| formula | case | functional | remark | nuclear quadrupole coupling constant C_Q of ¹⁷O [MHz] |
|---|---|---|---|---|
| InGaZnO4 quenched into the amorphous state at 3 K ps⁻¹ | O atom (bonded to 2 In and 2 Zn at 1.97 to 2.21 Å), defect-free, melt-quenched sample 8 | LAK on r²SCAN geometries | such values missed their lab check; a learned potential made the glass | 1.06 |